When CrIn2F6 (P-1, triclinic) (T/K = 300) is calculated with r²SCAN+U, the κph is 1.5 W/mK, the lattice thermal conductivity without isotope scattering is 1.5 W/mK, the phonon thermal conductivity κph in grains of size 100 nm is 1.4 W/mK, the thermal diffusivity due to phonons is 0.65 mm²/s, the constant-volume volumetric heat capacity ρc_v is 2.38 MJ/(m³ K) and the heat-capacity-weighted phonon–phonon linewidth in per cent of frequency is 5.9.
When Ru2Ge3 (Pbcn, orthorhombic) (T/K = 300) is calculated with DFT-r2SCAN, the κph is 2.7 W/mK, the lattice thermal conductivity without isotope scattering is 2.8 W/mK, the phonon thermal conductivity κph in grains of size 100 nm is 2.0 W/mK, the thermal diffusivity due to phonons is 1.1 mm²/s, the constant-volume volumetric heat capacity ρc_v is 2.52 MJ/(m³ K) and the heat-capacity-weighted phonon–phonon linewidth in per cent of frequency is 1.6.
When Ta4SrO11 (P6322, hexagonal) (T/K = 300) is calculated with DFT-r2SCAN, the κph is 2.3 W/mK, the lattice thermal conductivity without isotope scattering is 2.3 W/mK, the phonon thermal conductivity κph in grains of size 100 nm is 1.8 W/mK, the thermal diffusivity due to phonons is 0.97 mm²/s, the constant-volume volumetric heat capacity ρc_v is 2.38 MJ/(m³ K) and the heat-capacity-weighted phonon–phonon linewidth in per cent of frequency is 4.4.
We ran DFT-r2SCAN on NiAlCr4S8 (F-43m) (at 600 K) and found that its κph is 6.2 W/mK, its lattice thermal conductivity without isotope scattering is 6.3 W/mK, its phonon thermal conductivity κph in grains of size 100 nm is 3.9 W/mK, its thermal diffusivity due to phonons is 2.7 mm²/s, its constant-volume volumetric heat capacity ρc_v is 2.31 MJ/(m³ K) and its heat-capacity-weighted phonon–phonon linewidth in per cent of frequency is 1.5.
We ran DFT-r2SCAN on beta-PbO2 (P42/mnm) (at 600 K) and found that its lattice contribution to the thermal conductivity parallel to a is 5.4 W/mK, its κph ∥ b is 5.4 W/mK and its κ_lat (c axis) is 6.4 W/mK.
When ZrHfSeS5 (Pm, monoclinic) (T/K = 300) is calculated with r²SCAN+rVV10, the κph is 9.0 W/mK, the lattice thermal conductivity without isotope scattering is 9.1 W/mK, the phonon thermal conductivity κph in grains of size 100 nm is 5.1 W/mK, the thermal diffusivity due to phonons is 5.1 mm²/s, the constant-volume volumetric heat capacity ρc_v is 1.74 MJ/(m³ K) and the heat-capacity-weighted phonon–phonon linewidth in per cent of frequency is 1.3.
When hexagonal niobium diboride (T/K = 600) is calculated with DFT-r2SCAN (remark: metallic, and in good metals electrons carry most of the heat; by r2SCAN, their part is 74 W/(m K) at 300 K; the lattice part leaves out scattering by electrons, so may be too high), the lattice contribution to the thermal conductivity parallel to a is 33 W/mK, the κph ∥ b is 33 W/mK and the κ_lat (c axis) is 21 W/mK.
When Cd3Mn2Te5 (I-4m2) (at 300 K) is calculated with r²SCAN+rVV10, the lattice contribution to the thermal conductivity parallel to a is 4.1 W/mK, the κph ∥ b is 4.1 W/mK and the κ_lat (c axis) is 3.0 W/mK.
We ran r²SCAN+U on NdFeO3 (Pnma) (at 600 K) and found that its κph is 3.2 W/mK, its lattice thermal conductivity without isotope scattering is 3.2 W/mK, its phonon thermal conductivity κph in grains of size 100 nm is 2.5 W/mK, its thermal diffusivity due to phonons is 0.96 mm²/s, its constant-volume volumetric heat capacity ρc_v is 3.27 MJ/(m³ K) and its heat-capacity-weighted phonon–phonon linewidth in per cent of frequency is 5.5.
We ran DFT-r2SCAN on Zn2GeS4 (I-42m) (at 300 K) and found that its κph is 12 W/mK, its lattice thermal conductivity without isotope scattering is 13 W/mK, its phonon thermal conductivity κph in grains of size 100 nm is 5.2 W/mK, its thermal diffusivity due to phonons is 7.2 mm²/s, its constant-volume volumetric heat capacity ρc_v is 1.74 MJ/(m³ K) and its heat-capacity-weighted phonon–phonon linewidth in per cent of frequency is 1.4.
We ran DFT-r2SCAN on MgV2O6 (magnesium metavanadate) (C2/c, monoclinic) (T/K = 300) and found that its κph is 3.5 W/mK, its lattice thermal conductivity without isotope scattering is 3.6 W/mK, its phonon thermal conductivity κph in grains of size 100 nm is 3.0 W/mK, its thermal diffusivity due to phonons is 1.6 mm²/s, its constant-volume volumetric heat capacity ρc_v is 2.21 MJ/(m³ K) and its heat-capacity-weighted phonon–phonon linewidth in per cent of frequency is 2.8.
We ran DFT-r2SCAN on Ca2AuAs (Fm-3m) (at 300 K) and found that its κph is 1.4 W/mK, its lattice thermal conductivity without isotope scattering is 1.4 W/mK, its phonon thermal conductivity κph in grains of size 100 nm is 1.1 W/mK, its thermal diffusivity due to phonons is 0.81 mm²/s, its constant-volume volumetric heat capacity ρc_v is 1.70 MJ/(m³ K) and its heat-capacity-weighted phonon–phonon linewidth in per cent of frequency is 6.8.
We ran DFT-r2SCAN on RbIn(SeO3)2 (Pnma) (at 300 K) and found that its lattice contribution to the thermal conductivity parallel to a is 0.80 W/mK, its κph ∥ b is 1.6 W/mK and its κ_lat (c axis) is 0.61 W/mK.
When Sn3In4O12 (P1, triclinic) (T/K = 600) is calculated with DFT-r2SCAN, the lattice contribution to the thermal conductivity parallel to a is 2.0 W/mK, the κph ∥ b is 2.0 W/mK and the κ_lat (c axis) is 2.0 W/mK.
We ran DFT-r2SCAN on Ca2Ge3O8 (C2/m) (at 600 K) and found that its κph is 3.9 W/mK, its lattice thermal conductivity without isotope scattering is 3.9 W/mK, its phonon thermal conductivity κph in grains of size 100 nm is 3.1 W/mK, its thermal diffusivity due to phonons is 1.2 mm²/s, its constant-volume volumetric heat capacity ρc_v is 3.26 MJ/(m³ K) and its heat-capacity-weighted phonon–phonon linewidth in per cent of frequency is 5.5.
When Ti2SrO5 (C2, monoclinic) (T/K = 300) is calculated with DFT-r2SCAN, the κph is 1.9 W/mK, the lattice thermal conductivity without isotope scattering is 1.9 W/mK, the phonon thermal conductivity κph in grains of size 100 nm is 1.8 W/mK, the thermal diffusivity due to phonons is 0.74 mm²/s, the constant-volume volumetric heat capacity ρc_v is 2.59 MJ/(m³ K) and the heat-capacity-weighted phonon–phonon linewidth in per cent of frequency is 5.8.